First-principles data

HSE12 run on Ti2NAs (space group No. 160) finished: density of states within about 0.2 eV of the Fermi level = 0.129 states/eV per atom
r2SCAN meta-GGA run on Na2ThAs2 (space group No. 164), cell parameters taken from Na2ThP2 (remark: without LO-TO splitting) finished: highest zone-center phonon = 221 cm-1
DFT (PBEsol) run on L12 PtPd3, (001) plane strained biaxially by -3%, remaining dimensions unchanged (remark: without LO-TO splitting) finished: highest zone-center phonon = 260 cm-1
MACE-MPA-0 (machine-learned potential) run on B20 NiSi (space group P213), -3% biaxial strain in the (001) plane, other dimensions held finished: lowest optical phonon at the zone centre (negative if imaginary) = 153.8 cm⁻¹
HSE06 hybrid DFT run on CsTlTaSI5 (space group Imm2) (remark: doubtful: the cell and its end members may not have kept one structure) finished: energy of mixing from Cs2TaSI5 and Tl2TaSI5 in the I4mm structure = 0.025 meV/atom
r2SCAN meta-GGA run on ordered CaMgAu2Al0.5Ga0.5 (space group No. 21), (010)-plane biaxial strain: -1.5% finished: longest distance from Al to its first shell of neighbours = 2.917 Å, strain normal to the (010) plane = 1.614 %
DFT (PBEsol) run on MgGaBi (space group F-43m) finished: theoretical smallest direct gap = 0.314 eV
PET-OMat-S (machine-learned potential) run on BaMg4GeSi2 (space group No. 123) finished: bulk modulus = 49 GPa